First-principles data

## Al₅Co₂Ir₃ (C2/m)
DFT-PBEsol results
electronic DOS in a window of about ±0.4 eV centered on the Fermi energy: 0.411 states/eV per atom